When the gas-phase DEA pathway of In(OAc)2 with In(OAc)⁻ as the ionic fragment and OAc as the neutral fragment is calculated with r²SCAN-D4//ωB97X-D3(BJ) (remark: not checked against measurements), the thermodynamic threshold (T = 0 K) is 1.69 eV.
We ran B2GP-PLYP-D3(BJ)//ωB97X-D3(BJ) on the dissociative attachment of a free electron to ZrOBr (gas phase, products ZrO⁻ and Br) (remark: not checked against measurements) and found that its thermodynamic threshold (T = 0 K) is 3.16 eV.
We ran r²SCAN-D4//ωB97X-D3(BJ) on the gas-phase dissociative ionization e⁻ + ScCl3(SMe2) → ScCl2(SMe2)⁺ + Cl + 2 e⁻ (remark: not checked against measurements) and found that its thermodynamic threshold (T = 0 K) is 11.30 eV.
We ran PBE0-D3(BJ)//ωB97X-D3(BJ) on the gas-phase ion-pair formation e⁻ + ReS2 → ReS⁺ + S⁻ + e⁻ (remark: not checked against measurements) and found that its thermodynamic threshold (T = 0 K) is 10.98 eV.
When the gas-phase dissociative ionization e⁻ + AlBr3 → AlBr2 + Br⁺ + 2 e⁻ is calculated with PBE0-D3(BJ)//ωB97X-D3(BJ) (remark: not checked against measurements), the thermodynamic threshold (T = 0 K) is 15.83 eV.
We ran CCSD(T)//ωB97X-D3(BJ) on the electron-induced loss of a singly charged oxygen cation from gas-phase OsOCl3 leaving neutral OsCl3 and 2 free electrons (remark: not checked against measurements; some of this molecule's thresholds have a large triples correction) and found that its thermodynamic threshold (T = 0 K) is 18.65 eV.
We ran PBE0-D3(BJ)//ωB97X-D3(BJ) on the gas-phase dissociative electron attachment e⁻ + BH2(NHMe) → BH2⁻ + NHMe (remark: not checked against measurements; a ground state's spin is unsure) and found that its thermodynamic threshold (T = 0 K) is 5.34 eV.
When the formation of AlI3⁻ and neutral AlI3 by DEA to gaseous [AlI3]2 is calculated with PBE0-D3(BJ)//ωB97X-D3(BJ) (remark: not checked against measurements), the thermodynamic threshold (T = 0 K) is -0.61 eV.
When dissociative ionization of gas-phase CrO2Br by electron impact to give CrOBr⁺ + O + 2e⁻ is calculated with B2GP-PLYP-D3(BJ)//ωB97X-D3(BJ) (remark: not checked against measurements; spin-contaminated; a ground state's spin is unsure), the thermodynamic threshold (T = 0 K) is 14.66 eV.
When the reaction Ta(NH2)(g) + e⁻ → Ta⁺(g) + NH2⁻(g) + e⁻ is calculated with ωB97M-V//ωB97X-D3(BJ) (remark: not checked against measurements; an atom's spin-orbit lowering may be too small), the thermodynamic threshold (T = 0 K) is 10.90 eV.
We ran ωB97M-V//ωB97X-D3(BJ) on the gas-phase ion-pair formation e⁻ + ZrCl3(Me-amd) → ZrCl3⁺ + Me-amd⁻ + e⁻ (Me-amd: N,N'-dimethylacetamidinato) (remark: not checked against measurements) and found that its thermodynamic threshold (T = 0 K) is 10.93 eV.
We ran PBE0-D3(BJ)//ωB97X-D3(BJ) on dissociative ionization of gas-phase WCl3 by electron impact to give WCl2⁺ + Cl + 2e⁻ (remark: not checked against measurements) and found that its thermodynamic threshold (T = 0 K) is 12.45 eV.
We ran CCSD(T)//ωB97X-D3(BJ) on the EI fragmentation Ni(CO)2(OH2) + e⁻ → [CO]⁺ + Ni(CO)(OH2) + 2e⁻ (gas phase) (remark: not checked against measurements; some of this molecule's thresholds have a large triples correction) and found that its thermodynamic threshold (T = 0 K) is 15.19 eV.
When the gas-phase dissociative electron attachment e⁻ + SnCl3(dmae) → SnCl3 + dmae⁻ (dmae: 2-dimethylaminoethoxo) is calculated with r²SCAN-D4//ωB97X-D3(BJ) (remark: not checked against measurements), the thermodynamic threshold (T = 0 K) is 1.79 eV.
We ran CCSD(T)//ωB97X-D3(BJ) on the gas-phase ion-pair formation e⁻ + CoF3 → CoF2⁺ + F⁻ + e⁻ (remark: not checked against measurements) and found that its thermodynamic threshold (T = 0 K) is 10.94 eV.
We ran ωB97M-V//ωB97X-D3(BJ) on the gas-phase ion-pair formation e⁻ + SiCl2(NEtMe) → SiCl2⁻ + NEtMe⁺ (rearranged) + e⁻ (remark: not checked against measurements) and found that its thermodynamic threshold (T = 0 K) is 6.21 eV.
When dissociative ionization of gas-phase WF4Cl by electron impact to give WF4⁺ + Cl + 2e⁻ is calculated with r²SCAN-D4//ωB97X-D3(BJ) (remark: not checked against measurements), the thermodynamic threshold (T = 0 K) is 12.19 eV.
We ran ωB97M-V//ωB97X-D3(BJ) on the gas-phase dissociative electron attachment e⁻ + SnH3(NiPr2) → SnH3 + NiPr2⁻ (remark: not checked against measurements) and found that its thermodynamic threshold (T = 0 K) is 1.76 eV.
We ran B2GP-PLYP-D3(BJ)//ωB97X-D3(BJ) on the gas-phase dissociative electron attachment e⁻ + WF6(NHMe2) → WF6⁻ + HNMe2 (remark: not checked against measurements) and found that its thermodynamic threshold (T = 0 K) is -2.33 eV.
We ran PBE0-D3(BJ)//ωB97X-D3(BJ) on dissociative ionization of gaseous SiCl3(OAc) by electron impact to give SiCl3, rearranged OAc⁺ and 2 outgoing electrons (remark: not checked against measurements) and found that its thermodynamic threshold (T = 0 K) is 12.53 eV.
We ran B2GP-PLYP-D3(BJ)//ωB97X-D3(BJ) on ion-pair production in the gas phase (e + CClBr3 → CBr3⁺ + Cl⁻ + e) (remark: not checked against measurements) and found that its thermodynamic threshold (T = 0 K) is 7.07 eV.
We ran CCSD(T)//ωB97X-D3(BJ) on the gas-phase dissociative electron attachment e⁻ + SiHMe2Cl → SiHMe2⁻ + Cl (remark: not checked against measurements) and found that its thermodynamic threshold (T = 0 K) is 3.95 eV.
We ran B2GP-PLYP-D3(BJ)//ωB97X-D3(BJ) on ion-pair production in the gas phase (e + WOI2 → WOI⁺ + I⁻ + e) (remark: not checked against measurements) and found that its thermodynamic threshold (T = 0 K) is 8.66 eV.
When the electron-induced loss of a singly charged oxygen cation from gas-phase SeO2Br leaving neutral SeOBr and 2 free electrons is calculated with r²SCAN-D4//ωB97X-D3(BJ) (remark: not checked against measurements), the thermodynamic threshold (T = 0 K) is 16.38 eV.